According to r²SCAN+rVV10, the reaction O-SnCl3* + H2O → O-SnCl2(OH)* + HCl (co-reactant's ligand exchange; following O-H* + SnCl4 → O-SnCl3* + HCl; the grafted Sn is bonded to one O and two OH of the surface) on hydroxyl-terminated β-Ga2O3(010), 5.8 terminal OH and 5.8 bridging OH per nm² (cell cross-section 1.37 nm² parallel to the surface) (remark: this method missed its lab check on barriers; a higher saddle may lie on the way; the barrier may be largely the molecule's release from another site; the products lie above the transition state; the saddle covers only part of the step) has a barrier height referenced to the adsorbed state of 1.15 eV, an apparent activation energy (TS relative to the separated reactants) of 0.22 eV and an effective energy barrier including the desorption step (largest climb from any state to any later state) of 1.48 eV.